r2SCAN+rVV10 predicts that an YSF(0001) (P63/mmc)/GaAs(111)A (F-43m) junction, fit 3 has a W_sep of 0.659 J/m2, a closest atomic contact across the interface of 2.05 Å and an interface dipole (ID) of 0.262 eV.